Si–O bond cleavage in the silicon oxynitride cluster model Si(NH₂)₂(OH)-OSiH₃ by HF in aqueous solution, 1 M etchant, 3 more waters treated explicitly, associative channel by ωB97M-V/SMD//B3LYP-D4 (remark: this method missed its lab check; the change with temperature is unreliable; probably overstates the barrier, as another protonated group would leave first) -> Gibbs energy barrier at 80 °C (largest rise from the reactants or any minimum reached first) 75.0 kJ/mol, log10 of the Eyring rate per bond in s⁻¹ (80 °C, 1 mol/L of etchant) 1.8
the gas-phase reaction RuO2 → RuO + O by RPBE//PBE0-D3(BJ) (remark: not checked against measurements; spin-orbit coupling is treated only roughly) -> reaction enthalpy at 298 K 554.6 kJ/mol